{"formula": "Pd₂Pt₅Y", "sg": "Pbam, no. 55", "xc": "r2SCAN+SOC", "density of states N(E) averaged over approximately EF ± 0.4 eV [states/eV per atom]": 0.945}
{"formula": "Pd7Al3", "sg": "C2/m", "xc": "HSE06", "remark": "doubtful: it includes the strain energy of another functional's geometry", "ΔHf [eV atom⁻¹]": -0.94}
{"formula": "AsCaO₈PZr", "sg": "Cm, no. 8", "xc": "PBEsol", "bulk modulus [GPa]": 60}
{"formula": "Au₂InZn₂(1 0 0) slab", "sg": "P4/mbm, no. 127", "case": "t_film = 11.7 Å", "xc": "PBEsol+SOC", "surface formation energy [J/m²]": 0.86}
{"formula": "rutile VO2", "sg": "P42/mnm", "xc": "HSE12", "density of states N(E) averaged over approximately EF ± 0.4 eV [states/eV per atom]": 0.003, "maximum spin magnetic moment on a single atom [Bohr magnetons]": 0.882}
{"formula": "Cu₃Ga₂Hf₂Ni", "sg": "P3m1, no. 156", "xc": "MACE-MPA-0 (machine-learned potential)", "bulk modulus [GPa]": 143}
{"formula": "chalcopyrite silver indium telluride", "experiment": "band gap = 0.96 eV (chalcopyrite)", "xc": "HSE06", "computed largest Eg near the Fermi energy [eV]": 0.984, "computed electronic gap between occupied and empty levels [eV]": 0.984}
{"formula": "WTi2SiC4", "sg": "P3m1", "case": "(11-20) surface, 4.8 Å film", "xc": "r2SCAN+rVV10+SOC", "computed E_gap [eV]": 0.35}